{"formula": "Zn2Cr3O8", "sg": "C2/m", "case": "aluminum dopant on a zinc site (AlZn), 1 of 4 replaced", "xc": "HISS", "net spin moment of the cell [μB]": 13, "largest spin moment on one atom [μB]": 2.287}
{"formula": "Rb2AuBi", "sg": "Cmcm", "case": "manganese dopant on a gold site (MnAu), 1 of 8 replaced", "xc": "DFT (PBEsol)", "net spin moment of the cell [μB]": 4, "largest spin moment on one atom [μB]": 3.920}
{"formula": "BaSc2O4", "sg": "I41/amd", "case": "lead dopant on a scandium site (PbSc), 1 of 8 replaced", "xc": "r2SCAN meta-GGA", "remark": "doubtful", "net spin moment of the cell [μB]": 0.500, "largest spin moment on one atom [μB]": 0.087}
{"formula": "PdSO4", "sg": "C2/c", "case": "As substituting for O (site 2 of 2), 1 in 32", "xc": "mTASK", "net spin moment of the cell [μB]": 1.002, "largest spin moment on one atom [μB]": 0.427}
{"formula": "orthorhombic BaSi2", "case": "vanadium dopant on a silicon site (site 2 of 3), 1 of 16 replaced", "xc": "HSE06 hybrid DFT", "net spin moment of the cell [μB]": 3, "largest spin moment on one atom [μB]": 2.628}
{"formula": "spinel CdIn2O4", "case": "zinc dopant on an indium site (ZnIn), 1 of 16 replaced", "xc": "r2SCAN meta-GGA", "net spin moment of the cell [μB]": 1, "largest spin moment on one atom [μB]": 0.117}
{"formula": "VP2O7", "sg": "P1", "case": "neutral vacant oxygen site (Va(O)) (site 2 of 4), 40-atom supercell", "xc": "DFT-LDA", "net spin moment of the cell [μB]": 4, "largest spin moment on one atom [μB]": 1.129}
{"formula": "Ba2UZnO6", "sg": "Fm-3m", "case": "neutral O vacancy, 40-atom cell", "xc": "r2SCAN meta-GGA", "remark": "doubtful: the cell isn't fully relaxed", "net spin moment of the cell [μB]": 2, "largest spin moment on one atom [μB]": 0.846}
{"formula": "Ba2CN2Br2", "sg": "C2/m", "case": "selenium dopant on a bromine site (SeBr), 1 of 8 replaced", "xc": "DFT (PBEsol)", "net spin moment of the cell [μB]": 1, "largest spin moment on one atom [μB]": 0.517}
{"formula": "Ca3V2O8", "sg": "C2/m", "case": "titanium dopant on a vanadium site (Ti(V)), 1 of 8 replaced", "xc": "WC", "net spin moment of the cell [μB]": 1, "largest spin moment on one atom [μB]": 0.671}
{"formula": "K2LiGaF6", "sg": "Fm-3m", "case": "Ge substituting for Ga, 1 in 4", "xc": "TASK", "net spin moment of the cell [μB]": 0.998, "largest spin moment on one atom [μB]": 0.509}
{"formula": "BaRhBiO6", "sg": "P312", "case": "neutral O vacancy, 27-atom cell", "xc": "DFT (PBEsol)", "net spin moment of the cell [μB]": 4, "largest spin moment on one atom [μB]": 0.703}
{"formula": "Ba2ZrRuO6", "sg": "Fm-3m", "case": "neutral vacant oxygen site (VO), 30-atom supercell", "xc": "HSE03", "net spin moment of the cell [μB]": 6, "largest spin moment on one atom [μB]": 1.664}
{"formula": "In2Ga4P3Sb3", "sg": "P3m1", "case": "neutral vacant indium site (VIn) (next to 3 P and 1 Sb), 48-atom supercell", "xc": "r2SCAN+rVV10", "remark": "doubtful", "net spin moment of the cell [μB]": 0.368, "largest spin moment on one atom [μB]": 0.061}
{"formula": "BaMg2S3", "sg": "Immm", "case": "neutral Mg vacancy, 30-atom cell", "xc": "DFT (PBEsol)", "remark": "doubtful", "net spin moment of the cell [μB]": 0.271, "largest spin moment on one atom [μB]": 0.030}
{"formula": "Sr2CaMoO6", "sg": "P21/c", "case": "Ta substituting for Mo, 1 in 4", "xc": "r2SCAN meta-GGA", "net spin moment of the cell [μB]": 1, "largest spin moment on one atom [μB]": 0.194}